At the DFT-r2SCAN level, MgZnO₂ (space group Pmm2, #25) (ordered variant in Pmm2) shows a total energy with respect to the Pm-ordered phase of 3.729 meV per atom.